First-principles data

At the HSE06-D3(BJ)//r²SCAN+rVV10 level, the etch step *HfCl2 + *O + HF(g) + HF(g) → *HfCl2-F + *O-H + HF(g) (HF splitting its H-F bond over HfCl2 and O, with a second HF as the proton's relay) on chlorinated monoclinic HfO2(-111), with 2.3 terminal Cl and 6.9 bridging Cl per nm² (at a site where one Hf atom starts bonded to O at 1.98, O at 2.03, O at 2.06, O at 2.17, O at 2.31, Cl at 2.42, Cl at 2.73 Å, 1.31 nm² cell) (remark: not checked against measurements; a better way to the gas may need less; includes the strain of a crowded layer) shows a product desorption energy of 0.59 eV. At the HSE06-D3(BJ)//r²SCAN+rVV10 level, the reaction H* + H* → H2(g) (recombinative desorption; both atoms leave one Si atom) with both atoms from the first of two neighbouring top atoms that aren't dimerised (SiH-H and GeH-H) on Si(001)-(2×1):H (surface cell area 2.36 nm²) (remark: not checked against measurements; includes a rearrangement after desorption) shows a desorption energy of the gaseous product of -0.14 eV.